With r2SCAN+rVV10 with HSE06 band edges, we obtain for the LiTaO3(11−20)–Ru(0001) interface an electron barrier of 1.66 eV.